First-principles data

Calculations on the reaction SiH3CH3* → CH3* + SiH3* on Ni-terminated δ-Ni2Si(100) (axes b < a < c) precovered with 7.6 CH3 per nm² (periodic surface cell of 1.05 square nanometres) with RPBE//rev-vdW-DF2 (remark: the layer rearranges into a higher form than its reference, and a lower one may exist; the search may have missed a lower arrangement of the layer; only an estimate, as no saddle converged; it binds differently on the clean surface; the clean surface's value is doubtful) yield an energy of the transition state less that on the clean surface, both relative to the gas of 3.56 eV.
Calculations on Mn at the Ce position in ceria (CeO2) (Fm-3m) with DD-RSH-CAM (remark: this method missed its lab check) yield a highest stable charge of 2 e.
Calculations on the band of the bend of SiH bonded to Ge (mixed with the bend of SiH bonded to three Si; one mode per cell) at the reacting site after the step SiH3* → SiH* + H2(g) (at two bonded surface atoms (Ge-SiH3 and Ge-H)) on otherwise hydrogen-terminated Si(110) surface (slab model with a cell area of 1.3 nm²) with DFT-PBEsol (remark: not checked against measurements; the product may have lower forms) yield an infrared intensity (per cell, field normal to the surface) of 0.8 km/mol.
Calculations on the reaction Ge-S + HBr → Ge-Br + H-S of one molecule with one Ge-S bond in GeS2 (amorphous) (one typical bond, r = 2.27 Å, θ(Ge–S–Ge) = 82°, nearest neighbors of attacked Ge: 4 S, of leaving S: 2 Ge) with r2SCAN+rVV10 (remark: barely checked against measurements; a learned potential made the glass; probably about 0.2 eV too low, to judge by coupled cluster on molecules) yield a transition-state energy (relative to the free gas and the empty glass) of 0.74 eV and an activation barrier (from the molecule's lowest state beside the bond) of 1.08 eV.
With ωB97M-V/SMD//B3LYP-D4 with 12 explicit outer waters plus a DLPNO-CCSD(T) correction found without them, we obtain for the formation of [MoO3(C6H5O3)(H2O)]⁻ from [MoO3(OH)]⁻ and C6H6O3 in water (ligand, in any protonation state: maltolate) (remark: not checked against measurements, and ωB97M-V/SMD's mean absolute error on binding constants is 2.5 log units) a log10 of the equilibrium constant at 25 °C of 5.6.
Calculations on interstitial Cu adjacent to La at the Al position in sapphire (Al2O3) (defect charge 0, electron spin 1/2, point symmetry ~C1) with DD-PBE0 on HSE06 geometries (remark: this charge is never the stable one) yield a net spin on all the Al atoms of 0.23 electrons, a net spin on all the Cu atoms of 0.28 electrons, a net spin on all the La atoms of 0.08 electrons and a net spin on all the O atoms of 0.41 electrons.
With DFT-HSE06, we obtain for an O vacancy (charge +1; the missing O was bonded to 1 Ga and 3 Zn; nearest metals Ga at 1.7 Å, Zn at 1.8 Å, Zn at 2.6 Å, Zn at 2.6 Å and Zn at 3.5 Å) in amorphous oxide of Ga and Zn in the atomic ratio 1:2 (remark: not checked against measurements; a learned potential made the glass) an energy relative to the mean of the two neighbouring charge states (positive if this form is never stable) of 0.81 eV.
With r2SCAN+rVV10, we obtain for a slab of Pca2_1 Hf0.5Zr0.5O2(001) in contact on both sides with the Si face of short-circuited CoSi2(001) electrodes (8 cation planes thick, ordered alloy, fluorite-type CoSi2 strained to fit the film, abrupt single-domain model, polarization counted from cubic fluorite, with 1/2 O added for each outermost cation at its top interface, polarized away from the top interface, planes counted from the interface that the polarization points away from) (remark: not checked against measurements; the electrode is strained by up to 5.1%) a mean cation Bader charge in cation plane 7 of 2.67 e and a mean cation Bader charge in cation plane 8 of 2.34 e.
Calculations on an In atom (bonded to 5 O at 2.08 to 2.21 Å) in amorphous phase of In-Ga-Zn-O with 2:1:3 cation stoichiometry (melt-quench model no. 7, without defects) with r2SCAN with semicore states (remark: such values missed their lab check, which had only other elements; a learned potential made the glass) yield a quadrupole coupling C_Q of ¹¹⁵In of 243 MHz.
With DFT-r2SCAN, we obtain for an O atom (bonded to 1 In and 3 Zn; 2.42 Å from the defect) at an O vacancy (charge +2; the missing O was bonded to 1 In and 3 Zn; nearest metals Zn at 2.0 Å, Zn at 2.2 Å, Zn at 2.5 Å, In at 2.6 Å and In at 3.3 Å) in amorphous oxide of In and Zn in the atomic ratio 1:5 (remark: such values missed their lab check; a learned potential made the glass) a quadrupole coupling C_Q of ¹⁷O of -1.93 MHz and a field-gradient asymmetry η of 0.40.
Calculations on the reaction O-H* + O-Nb(OEt)4* → (O)2Nb(OEt)3* + EtOH (later ligand exchange; following O-H* + Nb(OEt)5 → O-Nb(OEt)4* + EtOH; the grafted Nb is bonded to one O and one OH of the surface) on amorphous SiO2 with 4.1 OH per nm² (1.45 nm² cell) with transition-state theory on r2SCAN+rVV10 (remark: this method missed its lab check on barriers; one patch of a glass that a learned potential made; the products lie above the transition state) yield a log10 of the rate constant of crossing the barrier in s⁻¹ (100 °C) of 8.9, a log10 of the rate constant of crossing the barrier in s⁻¹ (200 °C) of 9.6, a log10 of the rate constant of crossing the barrier in s⁻¹ (300 °C) of 10.1 and a log10 of the rate constant of crossing the barrier in s⁻¹ (400 °C) of 10.4.
Calculations on the Si–Si cleavage step in silicon wet etching by aqueous HF with H3O⁺ (cluster model SiH(SiH3)(OH)-SiH3) (3 more waters included explicitly, 1 mol dm⁻³ etchant with its components already associated, proceeds associatively) with ωB97M-V/SMD//B3LYP-D4 (remark: this method missed its lab check; in ωB97M-V/SMD it lies below a neighboring minimum, so is no barrier from that side) yield a Gibbs energy of the second transition state relative to the separated reactants (H transfer, 25 °C) of 57.7 kJ/mol.
Calculations on C migration by the interstitial mechanism in TiSi2 (Cmcm) (at the highest saddle for diffusion along [001], C next to 3 Si and 1 Ti) with DFT-r2SCAN (remark: rough, from a coarse k-mesh) yield a relaxation volume of 12.9 Å³.
Calculations on bulk ZnSe (F-43m) in which As substitutes for 6.25% of the Se (N_As = 1.4×10²¹ cm⁻³) (regularly spaced neutral dopants, constrained to the pristine r2SCAN cell, no SO coupling) with HSE06 on r2SCAN geometries (remark: not checked against measurements) yield a spectral weight kept by the unfolded band (at the Fermi surface) of 60 %, a share of the band on As (at the Fermi surface) of 20 % and a share of the band on the replaced atom before doping (at the Fermi surface) of 5.0 %.
Calculations on Sb at the Mg position in MgZnSe2 (P-4m2) (ordered alloy, chemical potentials referenced to the elemental phases) with rev-vdW-DF2 with HSE06 band edges (remark: not checked against measurements) yield a formation energy with Fermi level in mid gap of 3.40 eV and a most stable charge with Fermi level in mid gap of 1 e.
With DFT-HSE06, we obtain for W at the In position in InAlP2 (P-4m2) (chemical potentials referenced to the elemental phases) (remark: a hybrid suits this metal reservoir poorly; not checked against measurements) a formation energy with Fermi level in mid gap of 2.88 eV, a most stable charge with Fermi level in mid gap of 1 e, a formation energy with Fermi level at valence band top (charge +2) of 1.65 eV, a formation energy with Fermi level at valence band top (charge +1) of 1.74 eV, a formation energy with Fermi level at valence band top (charge 0) of 3.07 eV and a formation energy with Fermi level at valence band top (charge -1) of 4.99 eV.
Calculations on a 2-atom Nb cluster on Ti(0001) (lowest form found, unreacted with the surface) with DFT-PBEsol (remark: the same calculation in r2SCAN+rVV10 missed its lab check; includes a change of the slab's own moment; the program warned about an electronic state; the slab's magnetism may be an artefact) yield a binding energy per atom against isolated adatoms (positive if bound) of 0.54 eV, an energy to detach one atom as an isolated adatom of 1.07 eV, an energy per atom relative to the bulk metal of 1.05 eV and a binding energy per atom against free atoms (positive if bound) of 6.65 eV.
Calculations on Mg at the Ga position adjacent to a Ga antisite on the As site in zinc-blende GaAs (F-43m) (global-minimum configuration found for each charge state) with DFT-HSE06 yield a change in formation energy at a hydrostatic volume change of -1.5% (charge 0) of 91 meV, a change in formation energy at a hydrostatic volume change of +1.5% (charge 0) of -96 meV, a change in formation energy at -2% biaxial strain in the (001) plane in the most favourable orientation (charge 0) of 19 meV, a change in formation energy at +2% biaxial strain in the (001) plane in the most favourable orientation (charge 0) of -211 meV, a change in formation energy at -1% strain under uniaxial stress along [110] in the most favourable orientation (charge 0) of -14 meV and a change in formation energy at +1% strain under uniaxial stress along [110] in the most favourable orientation (charge 0) of -92 meV.
With RPBE, we obtain for a single Ge adatom on Hf(0001) (remark: not checked against measurements; the slab's magnetism may be an artefact) an adsorption energy from the free atom (negative if bound) of -4.148 eV.
With RPBE-D3//r2SCAN+rVV10, we obtain for CO2 on GaN(0001) with 75% of top Ga sites capped by OH and 25% by H2O (molecularly adsorbed at 0.95 per nm²) (remark: not checked against measurements; the slab has an unscreened polarization field; the surface is metastable, as it has a lower form; at best metastable, as a reacted form is lower in r2SCAN+rVV10) an adsorption energy (negative if bound) of -0.23 eV.
Calculations on Zn at the Ga position adjacent to O at the P position in 3C-GaP (global-minimum configuration found for each charge state) with DFT-HSE06 (remark: the pair may not be bound; not checked against measurements) yield a lowest principal value of the elastic dipole (positive if it expands the crystal) (charge -2, Fermi level at the valence band top) of -15.1 eV, a middle principal value of the elastic dipole (positive if it expands the crystal) (charge -2, Fermi level at the valence band top) of -10.2 eV and a highest principal value of the elastic dipole (positive if it expands the crystal) (charge -2, Fermi level at the valence band top) of 2.5 eV.
With DFT-r2SCAN, we obtain for O vacancy with 2 added F atoms near the amorphous HfO2/amorphous InGaZnO4 interface (depth in a-HfO2 = 5.7 Å, relative to interface 1) (remark: one site in one model; shallow levels aren't counted; includes a wider rearrangement of the stack) a stable charge with the Fermi level at the VBM of amorphous InGaZnO4 of 2 e and a stable charge with the Fermi level at the CBM of amorphous InGaZnO4 of 0.00 e.
With HSE06 on r2SCAN geometries, we obtain for a Zn atom (bonded to 4 O; 2.62 Å from the defect) at interstitial H (charge +1; as a hydroxyl; nearest metals In at 2.6 Å, Zn at 2.6 Å, In at 2.7 Å, In at 2.7 Å and In at 3.0 Å) in amorphous oxide of In and Zn in the atomic ratio 2:1 (remark: such values missed their lab check; a learned potential made the glass; includes a lasting rearrangement of the glass) a quadrupole coupling C_Q of ⁶⁷Zn of 40.6 MHz.
Calculations on interstitial P in ordered inverse spinel Zn2SnO4 (P4122) (at the chemical-potential limit giving the lowest formation energy, Δμ(P) = -1.92 eV (elemental reference)) with r2SCAN with HSE06 band edges (remark: a lower state may be missing; not checked against measurements) yield a formation energy with Fermi level at valence band top (charge +1) of 2.78 eV.
With HSE06 on r2SCAN geometries, we obtain for an O atom (bonded to 3 Ga; 2.80 Å from the defect) at an O vacancy with two H 4.2 and 7.2 Å away (charge +2; as one H on metal and a hydroxyl; the missing O was bonded to 3 Ga; the metals nearest to the vacant site are Ga at 1.9 Å, Ga at 2.2 Å, Ga at 2.3 Å, Ga at 3.0 Å and Ga at 3.0 Å) in amorphous oxide of In and Ga in the atomic ratio 1:5 (remark: such values missed their lab check; a learned potential made the glass) a quadrupole coupling C_Q of ¹⁷O of 5.24 MHz.
Calculations on the scission of the Si-N bond of Si(NH2)(OH)2-N(SiH3)2 (a Si3N4 model cluster) by H2F3⁻ in aqueous solution (3 additional explicit water molecules, 1 M etchant, associative pathway, not the lowest path found) with ωB97M-V/C-PCM//B3LYP-D4 (remark: this method missed its lab check; ωB97M-V's Si-N barriers are far below those from measured etch rates) yield a Gibbs energy barrier at 25 °C (largest rise from the reactants or any minimum reached first) of 33.0 kJ/mol.
With DFT-HSE06, we obtain for interstitial C near the interface of nitrided SiO2 on 4H-SiC(11-20) (0.9 Å into the amorphous SiO2 from interface 2, bonded to 1 N at charge +2, bonded to 1 H + 1 O + 2 Si at charge -2) (remark: one site in one model) a net spin moment (charge state 0) of 0.00 μB, a length of the C atom's shortest bond, to O (charge state 0) of 1.221 Å and an intrinsic atomic orbital (IAO) charge of the C atom (charge state 0) of -0.18 e.
Calculations on diffusion of the interstitial N along the (112)[1-10] symmetric tilt grain boundary in θ-CuAl2 with DFT-r2SCAN (remark: not checked against measurements; some host atoms leave their sites in the lowest form) yield a migration barrier (along [1-10]) of 1.93 eV, a migration barrier (along [11-1]) of 1.93 eV, a migration barrier in the easiest direction minus the bulk's of 0.16 eV and a migration barrier in the easiest direction minus the bulk's, plus the segregation energy of 0.09 eV.
With DFT-r2SCAN, we obtain for Cd diffusion by exchange with a vacancy in NbAl3 (I4/mmm) (at an Al lattice site with a paired Al vacancy, rich limits bounded by the pure elements or by spontaneously forming vacancies, no competing compounds included) (remark: this method missed its lab check; diffusion in real samples may be far faster) an activation energy of diffusion with equilibrium vacancies (Nb-rich) of 2.88 eV and an activation energy of diffusion with equilibrium vacancies (Al-rich) of 3.52 eV.
Calculations on an ordered monolayer of the phosphonic acid C6H7O3P (R-PO(OH)2 → RPO3H* + ½ H2, R = phenyl) on adsorbate-free Rh(111) surface (3.22 × 10¹⁴ molecules/cm², 1 per cell) with optB88-vdW on rev-vdW-DF2 geometries (remark: not checked against measurements) yield a reaction energy per molecule (from the uncoated surface and the gas, negative if favourable) of -1.98 eV.
With RPBE, we obtain for an Ag monomer on Fe(100) an energy change on exchange with a surface atom of 0.636 eV.
With r2SCAN+rVV10, we obtain for an O vacancy near the interface of HfO2 on Ge(001) (0.4 Å into the amorphous HfO2 from interface 1, the upper (001) face of Ge against HfO2, total charge 0, reaction: the O vacancy + H2 → 2 H on its cations) (remark: one path at one site in one model; the bonds that change differ from those named; not checked against measurements) an energy of the initial state relative to the neutral site alone and H2 in the gas of -0.07 eV, an energy of the transition state relative to the neutral site alone and H2 in the gas of 1.24 eV and an energy of the final state relative to the neutral site alone and H2 in the gas of -0.54 eV.